Calculated properties

6-layer stack of BN in Ab Ca Ab Bc Ab Bc stacking, sites lettered from the bottom, anions in capitals by r2SCAN+rVV10 (remark: not checked against measurements) => layer 5 contribution to the CBM (layers counted from the bottom) 14 %, layer 6 contribution to the CBM (layers counted from the bottom) 4 %
6-layer MoS₂ (AbA/CaC/BcB/CaC/AbA/BcB stacking), sites lettered from the bottom, anions in capitals by r2SCAN+rVV10 (remark: not checked against measurements) => layer 5 contribution to the CBM (layers counted from the bottom) 0.00 %, layer 6 contribution to the CBM (layers counted from the bottom) 0.00 %
6L WS₂ stacked AbA CaC AbA CaC AbA BcB, sites lettered from the bottom, anions in capitals by rev-vdW-DF2 with spin-orbit coupling (remark: not checked against measurements) => layer 5 contribution to the CBM (layers counted from the bottom) 13 %, layer 6 contribution to the CBM (layers counted from the bottom) 3 %